formula & space group & functional & atomic volume [Å³/atom] \\
\hline
HfSeH2 & R-3m & MACE-MPA-0+D3(BJ) (machine-learned potential) & 12.3 \\
ScPb₂NbO₆ & Amm2 & r²SCAN & 14.0 \\
AgPt₂Zn & I4̄m2 & TM & 15.1 \\
SrCa₂NP & P4/mmm & GGA-PBEsol & 21.9 \\
ReRh₂ & Immm & LDA+SOC & 13.6 \\
Ag2In & Cm & HSE & 19.4 \\
Pd2NiSn4 & R-3m & GGA-PBEsol & 19.9 \\
Pd8SiGe3 & I4mm & HSE & 15.2 \\
Sr2SnPbSi & Pm & HSE12s & 31.6 \\
RhNiCuAl₃ & P4mm & optB88-vdW & 13.1 \\
Ba2STe & R3m & PET-OMat-S+D3(BJ) (machine-learned potential) & 37.3 \\
NiRuAl₂ & I4̄m2 & rVV10 & 13.4 \\